Calculated properties

amorphous TiO2 with 4.1 OH per nm², reaction O-H* + Hf(NMe2)4 → O-Hf(NMe2)3* + HNMe2 (Hf(NMe2)4 = tetrakis(dimethylamido)hafnium) at a full inhibitor layer of butanethiol (bound by BuSH + OH* → C4H9S* + H2O; 2.7 per nm²), less one molecule per cell,, 1.46 nm² cell, gas at 10 Pa by transition-state theory on optB88-vdW//r2SCAN+rVV10 (remark: not checked against measurements; from a constrained structure, not a true saddle; one patch of a glass that a learned potential made; the true top may be higher; with estimated vibrations) -> log10 of the net rate per site in s⁻¹ at 150 °C, ignoring competing reactions 4.1, log10 of the net rate per site in s⁻¹ at 250 °C, ignoring competing reactions 4.1, log10 of the net rate per site in s⁻¹ at 350 °C, ignoring competing reactions 4.0
(110)-oriented silicon terminated with one hydrogen per topmost surface atom, reaction Si-H* + SiMe3(NMe2) → Si-NMe2* + SiHMe3 (SiMe3(NMe2) = (dimethylamino)trimethylsilane), in-plane cell area 1.25 nm², pressure of the gas 10 Pa by transition-state theory on ωB97M-V//r2SCAN+rVV10 (remark: r2SCAN+rVV10 missed its lab check on sticking probabilities; with estimated vibrations) -> log10 of the net rate per site in s⁻¹ at 150 °C, ignoring competing reactions -26.7, log10 of the net rate per site in s⁻¹ at 250 °C, ignoring competing reactions -22.1, log10 of the net rate per site in s⁻¹ at 350 °C, ignoring competing reactions -19.0, log10 of the net rate per site in s⁻¹ at 450 °C, ignoring competing reactions -16.7
amorphous Si3N4 with 4.3 NH2 and 4.3 NH per nm², reaction N-H* + MoCl5 → N-MoCl4* + HCl at a full inhibitor layer of pinacolborane (bound by HBpin + H* → BC6H12O2* + H2; 1.7 per nm²), 1.16 nm² cell, gas at 10 Pa by transition-state theory on HSE06-D3(BJ)//r2SCAN+rVV10 (remark: not checked against measurements; its edge-sharing tetrahedra may be unusually reactive; its electronic state is in doubt; one patch of a glass that a learned potential made; other bonds change too; the slab has a lower form; with estimated vibrations) -> log10 of the net rate per site in s⁻¹ at 250 °C, ignoring competing reactions -2.2, log10 of the net rate per site in s⁻¹ at 400 °C, ignoring competing reactions -2.0, log10 of the net rate per site in s⁻¹ at 550 °C, ignoring competing reactions -1.8
amorphous HfO$_{2}$ surface with an OH density of 6.7 nm⁻², reaction O-H* + Hf(MeCp)2Me(OMe) → O-Hf(MeCp)2Me* + MeOH (Hf(MeCp)2Me(OMe) = methoxo(methyl)bis(methylcyclopentadienyl)hafnium) at a full inhibitor layer of bis(dimethylamino)dimethylsilane (bound by SiMe2(NMe2)2 + H* → SiC4H12N* + C2H7N; 1.7 per nm²), in-plane cell area 1.19 nm², pressure of the gas 10 Pa by transition-state theory on HSE06-D3(BJ)//r2SCAN+rVV10 (remark: not checked against measurements; a product has no bond to the surface, and might desorb; a surface atom is drawn up, over an unknown barrier; from a constrained structure, not a true saddle; one patch of a glass that a learned potential made; with estimated vibrations) -> log10 of the net rate per site in s⁻¹ at 150 °C, ignoring competing reactions -18.2, log10 of the net rate per site in s⁻¹ at 250 °C, ignoring competing reactions -15.5, log10 of the net rate per site in s⁻¹ at 350 °C, ignoring competing reactions -13.7
amorphous SiO$_{2}$ surface with an OH density of 4.1 nm⁻², reaction O-H* + Ru(EtCp)2 → O-Ru(EtCp)* + EtCpH (Ru(EtCp)2 = bis(ethylcyclopentadienyl)ruthenium) at a full inhibitor layer of butanoic acid (bound by nPrCOOH + OH* → C4H7O2* + H2O; 3.4 per nm²), in-plane cell area 1.45 nm², pressure of the gas 10 Pa by transition-state theory on rev-vdW-DF2//r2SCAN+rVV10 (remark: not checked against measurements; a higher saddle may lie on the way; one patch of a glass that a learned potential made; the slab has a lower form; with estimated vibrations) -> log10 of the net rate per site in s⁻¹ at 150 °C, ignoring competing reactions -44.5, log10 of the net rate per site in s⁻¹ at 250 °C, ignoring competing reactions -36.6, log10 of the net rate per site in s⁻¹ at 350 °C, ignoring competing reactions -31.2
pristine W(110), reaction WCl5 → WCl4* + Cl* at a full inhibitor layer of bis(dimethylamino)dimethylsilane (bound by SiMe2(NMe2)2 → SiC4H12N* + C2H6N*; 1.3 per nm²), in-plane cell area 1.48 nm², pressure of the gas 10 Pa by transition-state theory on optB88-vdW//r2SCAN+rVV10 (remark: not checked against measurements; from a constrained structure, not a true saddle; the adsorbed precursor is ionized, so this holds only at about one per cell; the rate leaves out the wait in a deeper state, so may be far too fast; the top may be a constrained point on the way into the layer; with estimated vibrations) -> log10 of the net rate per site in s⁻¹ at 250 °C, ignoring competing reactions 4.1, log10 of the net rate per site in s⁻¹ at 400 °C, ignoring competing reactions 4.0, log10 of the net rate per site in s⁻¹ at 550 °C, ignoring competing reactions 3.9
amorphous Ta$_{2}$O$_{5}$ surface with an OH density of 4.7 nm⁻², reaction O-H* + HfCl4 → O-HfCl3* + HCl, in-plane cell area 1.27 nm², pressure of the gas 10 Pa by transition-state theory on ωB97M-V//r2SCAN+rVV10 (remark: r2SCAN+rVV10 missed its lab check on sticking probabilities; a lower path may exist; one patch of a glass that a learned potential made; other bonds change too; the slab has a lower form; with estimated vibrations) -> log10 of the net rate per site in s⁻¹ at 150 °C, ignoring competing reactions 3.2, log10 of the net rate per site in s⁻¹ at 250 °C, ignoring competing reactions 4.1, log10 of the net rate per site in s⁻¹ at 350 °C, ignoring competing reactions 4.1, log10 of the net rate per site in s⁻¹ at 450 °C, ignoring competing reactions 4.0
bare TiN(100) slab, reaction Ru(EtCp)(dmpd) → Ru(dmpd)* + EtCp* (Ru(EtCp)(dmpd) = (2,4-dimethylpentadienyl)(ethylcyclopentadienyl)ruthenium) at a full inhibitor layer of acetylacetone (enol) (bound by Hacac → C5H7O2* + ½ H2; 3.4 per nm²), in-plane cell area 1.78 nm², pressure of the gas 10 Pa by transition-state theory on rev-vdW-DF2//r2SCAN+rVV10 (remark: not checked against measurements; a surface atom is drawn up, over an unknown barrier; from a constrained structure, not a true saddle; its electronic state is in doubt; the final products' energy is unknown; with estimated vibrations) -> log10 of the net rate per site in s⁻¹ at 150 °C, ignoring competing reactions -63.4, log10 of the net rate per site in s⁻¹ at 250 °C, ignoring competing reactions -51.6, log10 of the net rate per site in s⁻¹ at 350 °C, ignoring competing reactions -43.4
pristine Cu(111), reaction [C6H5N]H* + SiH3(NiPr2) → [C6H5N]SiH3* + HNiPr2 (SiH3(NiPr2) = (diisopropylamino)silane) at a full inhibitor layer of aniline (bound by aniline → C6H6N* + ½ H2; 5.4 per nm²), in-plane cell area 1.48 nm², pressure of the gas 10 Pa by transition-state theory on rev-vdW-DF2//r2SCAN+rVV10 (remark: not checked against measurements; from a constrained structure, not a true saddle; the final products' energy is unknown; with estimated vibrations) -> log10 of the net rate per site in s⁻¹ at 150 °C, ignoring competing reactions -73.6, log10 of the net rate per site in s⁻¹ at 250 °C, ignoring competing reactions -59.8, log10 of the net rate per site in s⁻¹ at 350 °C, ignoring competing reactions -50.4
amorphous WO$_{3}$ slab with a surface OH density of 4.1 per nm², modeling the native oxide on tungsten, reaction Mo(NtBu)2(NMe2)2 → Mo(NtBu)2(NMe2)* + NMe2* (Mo(NtBu)2(NMe2)2 = bis(tert-butylimido)bis(dimethylamido)molybdenum), in-plane cell area 1.46 nm², pressure of the gas 10 Pa by transition-state theory on r2SCAN+rVV10 (remark: this method missed its lab check on sticking probabilities; a lower path may exist; one patch of a glass that a learned potential made; the product can fall back, so it assumes a further step that takes 1 s; with estimated vibrations) -> log10 of the net rate per site in s⁻¹ at 150 °C, ignoring competing reactions -2.4, log10 of the net rate per site in s⁻¹ at 250 °C, ignoring competing reactions -5.4, log10 of the net rate per site in s⁻¹ at 350 °C, ignoring competing reactions -7.4, log10 of the net rate per site in s⁻¹ at 450 °C, ignoring competing reactions -8.8
(2×1)-reconstructed Si$_{0.5}$Ge$_{0.5}$(100) with each dimer atom capped by one Cl, reaction Cl* + SiHCl3 → H* + SiCl4, in-plane cell area 1.22 nm², pressure of the gas 10 Pa by transition-state theory on optB88-vdW//r2SCAN+rVV10 (remark: r2SCAN+rVV10 missed its lab check on sticking probabilities; one random arrangement of the alloy) -> log10 of the net rate per site in s⁻¹ at 150 °C, ignoring competing reactions -16.3, log10 of the net rate per site in s⁻¹ at 250 °C, ignoring competing reactions -13.3, log10 of the net rate per site in s⁻¹ at 350 °C, ignoring competing reactions -11.2, log10 of the net rate per site in s⁻¹ at 450 °C, ignoring competing reactions -9.6
amorphous Al2O3 with 7.2 OH per nm², reaction Mo(CO)6 → Mo(CO)5* + CO at a full inhibitor layer of isopropanol (bound by iPrOH + OH* → C3H7O* + H2O; 3.6 per nm²), 1.11 nm² cell, gas at 10 Pa by transition-state theory on HSE06-D3(BJ)//r2SCAN+rVV10 (remark: not checked against measurements; a surface atom is drawn up, over an unknown barrier; from a constrained structure, not a true saddle; one patch of a glass that a learned potential made; the final products' energy is unknown; the slab has a lower form; with estimated vibrations) -> log10 of the net rate per site in s⁻¹ at 150 °C, ignoring competing reactions -51.8, log10 of the net rate per site in s⁻¹ at 250 °C, ignoring competing reactions -42.0, log10 of the net rate per site in s⁻¹ at 350 °C, ignoring competing reactions -35.3
Cu$_{2}$O(100) with 5.6 bridging OH/nm² (model of native copper oxide), reaction Hf(NMe2)4 → Hf(NMe2)3* + NMe2* (Hf(NMe2)4 = tetrakis(dimethylamido)hafnium) at a full inhibitor layer of 3-hexyne (bound by hexyne + H* → C6H11*; 2.8 per nm²), less one molecule per cell,, in-plane cell area 1.43 nm², pressure of the gas 10 Pa by transition-state theory on HSE06-D3(BJ)//r2SCAN+rVV10 (remark: not checked against measurements; a product has no bond to the surface, and might desorb; an unconfirmed saddle; the product can fall back, so it assumes a further step that takes 1 s; with estimated vibrations) -> log10 of the net rate per site in s⁻¹ at 150 °C, ignoring competing reactions -13.4, log10 of the net rate per site in s⁻¹ at 250 °C, ignoring competing reactions -14.1, log10 of the net rate per site in s⁻¹ at 350 °C, ignoring competing reactions -15.0
pristine Ru(0001), reaction HfCp(NMe2)3 → C11H22HfN3* + H* (by C-H scission; HfCp(NMe2)3 = (cyclopentadienyl)tris(dimethylamido)hafnium) at a full inhibitor layer of C6H6 (bound by C6H6 → C6H6*; 2.5 per nm²), less one molecule per cell,, in-plane cell area 1.57 nm², pressure of the gas 10 Pa by transition-state theory on optB88-vdW//r2SCAN+rVV10 (remark: not checked against measurements; an unconfirmed saddle; assumes that the H is carried off; the inhibitors move aside, over an unknown barrier; with estimated vibrations) -> log10 of the net rate per site in s⁻¹ at 150 °C, ignoring competing reactions 2.6, log10 of the net rate per site in s⁻¹ at 250 °C, ignoring competing reactions 0.8, log10 of the net rate per site in s⁻¹ at 350 °C, ignoring competing reactions -0.4
clean C54-TiSi$_{2}$(001), reaction HfCp2Cl2 → Hf(C5H5)2Cl* + Cl* (HfCp2Cl2 = dichlorobis(cyclopentadienyl)hafnium), in-plane cell area 1.57 nm², pressure of the gas 10 Pa by transition-state theory on optB88-vdW//r2SCAN+rVV10 (remark: r2SCAN+rVV10 missed its lab check on sticking probabilities; the adsorbed molecule has a nearly broken bond; the product can fall back, so it assumes a further step that takes 1 s; the slab has a lower form; with estimated vibrations) -> log10 of the net rate per site in s⁻¹ at 150 °C, ignoring competing reactions -5.7, log10 of the net rate per site in s⁻¹ at 250 °C, ignoring competing reactions -4.6, log10 of the net rate per site in s⁻¹ at 350 °C, ignoring competing reactions -3.9, log10 of the net rate per site in s⁻¹ at 450 °C, ignoring competing reactions -3.4
monoclinic ZrO$_{2}$($\bar{1}$11), hydroxylated (4.5 bridging OH per nm²), reaction OH* + AcOH → OAc* + H2O (AcOH = acetic acid), in-plane cell area 1.33 nm², pressure of the gas 10 Pa by transition-state theory on r2SCAN+rVV10 (remark: this method missed its lab check on sticking probabilities; an upper limit; includes a rearrangement of the surface; no saddle was found; the product isn't quite the equation's) -> log10 of the net rate per site in s⁻¹ at 150 °C, ignoring competing reactions 4.5, log10 of the net rate per site in s⁻¹ at 250 °C, ignoring competing reactions 4.5, log10 of the net rate per site in s⁻¹ at 350 °C, ignoring competing reactions 4.4, log10 of the net rate per site in s⁻¹ at 450 °C, ignoring competing reactions 4.4